Calculated properties

When an O atom (bonded to 2 Ga and 1 Zn; 3.52 Å from the defect) at an O vacancy holding one H (charge +1; as H on metal; the missing O was bonded to 2 Ga and 1 Zn; nearest metals Ga at 1.6 Å, Ga at 2.0 Å, Zn at 2.5 Å, Zn at 3.1 Å and Zn at 3.3 Å) in a-GaZnO (Ga:Zn = 1:1) is calculated with HSE06 on r²SCAN geometries (remark: such values missed their lab check; a learned potential made the glass), the ¹⁷O C_Q is 5.04 MHz.

When the reaction AlI* + F* + HI(g) → AlI2* + HF(g) at a top Al atom (originally bonded to 6 F) on alpha-AlF₃ (011̄2), 6-fold coordinated site (1.92 nm² cell) is calculated with ωB97M-V//r²SCAN+rVV10 (remark: not checked against measurements; a state may be metastable), the reaction energy of the ligand's uptake is 1.04 eV.

We ran PW6B95-D3(BJ)//ωB97X-D3(BJ) on the gas-phase protolysis MoCp2Cl2 + CH3OH → Mo(CH3O)CpCl2 + CpH (remark: the same calculation in ωB97M-V missed its lab check on activation energies; spin-contaminated) and found that its activation enthalpy at 298 K relative to the separated reactants on the singlet surface is 129.9 kJ/mol.

We ran r²SCAN+rVV10 on Zn_5/TiN(100) (clean surface) (unreacted with the surface) (remark: this method missed its lab check; a larger cell may hold a lower, longer shape) and found that its E(heaped or upright) − E(flat-lying) is 0.09 eV.

When the reaction CH3Cl(g) → CH3* + Cl* (dissociative adsorption) at the two atoms of one dimer (bare Si and bare Si) on otherwise H-passivated 3C-SiC(001)-2×1 (1.52 nm² cell) is calculated with RPBE//r²SCAN+rVV10 (remark: not checked against measurements), the binding energy before reaction (negative if bound) is -0.07 eV and the E_rxn (product vs. separated reactants) is -3.49 eV.

When a Mo atom (bonded to 6 C) of intact adsorbed Mo(CO)6 on amorphous HfO₂ with 6.7 F atoms/nm² (coverage 0.84 per nm²) is calculated with PBEsol ΔSCF on r²SCAN+rVV10 geometries (remark: not checked against measurements; one small patch, and a learned potential made the glass; the surface is metastable, as it has a lower form; less sure for a transition metal in a compound), the Mo 3d5/2 XPS binding-energy shift relative to Mo bonded to 6 C in gas-phase molybdenum hexacarbonyl is -0.11 eV.

When aqueous Si-O scission with F⁻ as the etching species (SiF₃-OSi(OH)₃ cluster for SiO₂) (2 further explicit waters, etchant at 1 mol/L, associative path) is calculated with PBE0-D3(BJ)/SMD//B3LYP-D4 (remark: this method missed its lab check; in ωB97M-V/SMD it lies below a neighboring minimum, so is no barrier from that side), the Gibbs free energy change at 25 °C on going from the separated reactants to transition state 4 (breaking of the Si-O bond) is -13.1 kJ/mol.

We ran r²SCAN-D4/SMD//B3LYP-D4 on the wet-etch step cleaving the Si-H bond of SiH₂(GeH₃)-H (SiGe cluster model) with OH⁻ and N(CH₃)₄⁺ in water (3 further explicit waters, etchant at 1 mol/L, its parts already together, associative path) (remark: this method missed its lab check; in ωB97M-V/SMD it lies below a neighboring minimum, so is no barrier from that side) and found that its ΔG(separated reactants → H-transfer TS3) at 25 °C is 35.6 kJ/mol.

We ran DFT-PBEsol on an ordered alloy with Ge on 1 of 8 Ga sites in GaAs in F-43m (neutral Ga7GeAs8 cell of symmetry F-43m, in shear on (111) along [11-2], other stresses relaxed) and found that its shear stress (true) at 38.5% applied shear strain is 3.94 GPa.

When a single Co adatom on Mo(110) with Ti in a quarter of its top layer is calculated with RPBE (remark: the same calculation in r2SCAN+rVV10 missed its lab check on metal adatoms; functionals disagree on its spin; the added element's arrangement is assumed), the energy of adsorption from the free atom (negative for stable adsorption) is -3.986 eV.

When aqueous Si-O scission with HF₂⁻ as the etching species (SiF₃-OSiH₃ cluster for SiO₂) (1 further explicit water, etchant at 1 mol/L, associative path) is calculated with LC-ωPBE-D3(BJ)/SMD//B3LYP-D4 (remark: this method missed its lab check; with so few waters the barrier may be far off), the free energy of activation ΔG_act (25 °C, max. rise from reactants or any prior minimum) is 32.3 kJ/mol and the log10 k (Eyring, per bond, k in s⁻¹, 25 °C, 1 M etchant) is 7.1.

When a free-standing (100) film of 7 cation layers cut from rock salt (Fm-3m) MgO (3×3 cell, bare, doped with 1 Ba for Mg per 79 Å² cell, dopants in the middle layers) is calculated with PBEsol on r²SCAN+rVV10 geometries (remark: not checked against measurements), the solution energy (taking up rock-salt BaO and giving off rock-salt MgO) is 4.971 eV per Ba and the absolute change on doping in the vacuum-level difference between the two faces is 0.00 eV.

When an O atom (bonded to 4 Zn; 2.83 Å from the defect) at interstitial H (charge -1; as a hydroxyl; nearest metals Zn at 2.3 Å, Zn at 2.4 Å, Zn at 2.5 Å, In at 2.5 Å and Zn at 2.8 Å) in amorphous In-Ga-Zn oxide (In:Ga:Zn = 5:1:6) is calculated with HSE06 on r²SCAN geometries (remark: such values missed their lab check; a learned potential made the glass; it may ionize in a larger cell; metals trap two of the electrons, and in HSE06 such forms are almost never as stable as charge +1; the sign means little, as η is near 1), the ¹⁷O C_Q is -2.00 MHz.

We ran LAK ΔSCF on r²SCAN geometries on an O atom (neighbours Zn at 1.85 Å (which has 3 O), Ga at 1.96 Å (5 O), Zn at 1.98 Å (4 O), Zn at 2.10 Å (4 O); 3.27 Å from the defect) at an O vacancy (charge 0; the missing O was bonded to 4 Zn; nearest metals Zn at 1.6 Å, Zn at 1.8 Å, Zn at 1.9 Å, Zn at 2.6 Å and Ga at 3.5 Å) in amorphous mixed oxide of indium, gallium and zinc in the atomic proportions 1:3:6 (remark: not checked against measurements; a learned potential made the glass) and found that its O 1s core-level binding energy shift relative to the O average in the defect-free film is -0.37 eV.

We ran PBE0-D3(BJ)/SMD//B3LYP-D4 on the aqueous reaction H15FSi10 (SMILES F[Si]12[SiH2][SiH]3[SiH2][SiH]([SiH2][SiH]([SiH2]3)[SiH2]1)[SiH2]2) + S(O)2(OH)(OOH) → H15FOSi10 (SMILES F[Si]12O[SiH2][SiH]3[SiH2][SiH]([SiH2][SiH]([SiH2]3)[SiH2]1)[SiH2]2) + H2SO4 (undissociated molecules at 1 mol/L in pure water, no explicit solvent) (remark: checked against only a few measurements) and found that its Gibbs free energy of reaction at 25 °C is -495.5 kJ/mol.

We ran DFT-PBEsol on Ag in Fm-3m (in shear on (001) along [110], other stresses relaxed) and found that its shear stress (true) at 1.4% applied shear strain is 0.71 GPa, its shear stress (true) at 3.5% applied shear strain is 1.75 GPa, its shear stress (true) at 7% applied shear strain is 3.31 GPa and its shear stress (true) at 10.5% applied shear strain is 4.43 GPa.

We ran optB88-vdW on rev-vdW-DF2 geometries on an ordered monolayer of the sulfonic acid C4H10O3S (R-SO3H → RSO3* + H*, R = butyl, H* on a surface anion) on bare tetragonal SrTiO3(001), SrO-ended (2.2 molecules per nm², 2 per cell) (remark: not checked against measurements) and found that its per-molecule reaction energy ΔEr (from the uncoated surface and gaseous reactant, ΔEr < 0 favorable) is -3.49 eV.

We ran transition-state theory with Eckart tunneling on ωB97M-V//ωB97X-D3(BJ) on the gas-phase reaction HfCp2Cl2 + SiH(OSiH3)3 → HfHCpCl2 + Si(OSiH3)3(cyclo[CHCHCHCHCH]) (second reactant: a molecular model of a hydride; surface modeled: silica) (remark: not checked against measurements) and found that its common logarithm of the limiting high-pressure reaction probability per collision at 100 °C is -30.4, its common logarithm of the limiting high-pressure reaction probability per collision at 200 °C is -25.6, its common logarithm of the limiting high-pressure reaction probability per collision at 300 °C is -22.3 and its common logarithm of the limiting high-pressure reaction probability per collision at 400 °C is -20.1.

When the saddle point for gas-phase formation of Pt(SiF₂CH₃)(CH₃)(CO)₂ from Pt(CH₃)₂(CO)₂ and SiF₂ by insertion (singlet path) is calculated with ωB97X-D3(BJ), the Pt-C distance (breaking bond) is 2.31 Å, the bond order (Mayer) of the Pt–C bond undergoing cleavage is 0.51, the r(Pt–Si) for the bond being formed is 2.30 Å, the forming-bond Pt-Si Mayer BO is 0.84, the r(Si–C) for the bond being formed is 2.33 Å and the forming-bond Si-C Mayer BO is 0.48.

When the zirconium-vacancy pair (Zr_{Sc}–V_{O}) in bixbyite Sc₂O₃ (charge -1, on the Sc site with 6 O at 2.08 to 2.16 Å, atom: Zr with 5 O at 2.08 to 2.29 Å, part of the defect) is calculated with DFT (r2SCAN) (remark: the vacancy's electrons may be shared out unevenly), the ground-state q_Bader(Zr) is 1.22 e.

When the reaction Al(C2H5)3* → Al(C2H5)2* + C2H5* on Al-terminated γ-TiAl(110) precovered with 7.3 Br per nm² (1.37 nm² cell) is calculated with harmonic transition-state theory on rev-vdW-DF2 (remark: this method missed its lab check on clean surfaces' barriers; the layer has a lower arrangement that the search missed; the saddle has no imaginary mode on a rigid slab; the surface itself rearranges; may include a further rebuilding of the surface; any barrier to entering the layer is left out; the saddle is mainly another motion than the bond's breaking; may be too fast, as any rise to the separated fragments isn't counted), the decadic logarithm of the reactive sticking coefficient at 300 °C in the absence of blocking by the layer is 0.0.

We ran transition-state theory on r²SCAN+rVV10 with PBEsol's prefactor on a single Mn atom adsorbed at the B step edge (triangular microfacet) of Pd(111) (remark: this method missed its lab check on barriers; the slab's magnetism may be an artefact; only a scale, as the barrier is under 3 kT) and found that its terrace hopping rate per path at 250 °C is 1.6e+11 s⁻¹ and its terrace hopping rate per path at 400 °C is 2.9e+11 s⁻¹.

When the electrode reaction [Cu(C₁₀H₈N₂)(H₂O)₄]²⁺ + e⁻ = [Cu(C₁₀H₈N₂)(H₂O)₂]⁺ + 2 H₂O in aqueous solution (ligand, in any protonation state: 2,2′-bipyridine) is calculated with ωB97M-V/SMD//B3LYP-D4 with 12 explicit outer waters (remark: the method's mean absolute error on like measurements is 0.19 V), the standard electrode potential vs SHE is -0.06 V.

When the reaction SiF* → F* + Si* on Ir(100) is calculated with harmonic transition-state theory on r²SCAN+rVV10//rev-vdW-DF2 (remark: the same calculation in rev-vdW-DF2 missed its lab check on barriers), the 200 °C forward rate constant, log10(k/s⁻¹) is -13.5, the 300 °C forward rate constant, log10(k/s⁻¹) is -8.9, the 400 °C forward rate constant, log10(k/s⁻¹) is -5.6 and the log10 kb (s⁻¹ per site, unit coverages) at 300 °C is 6.1.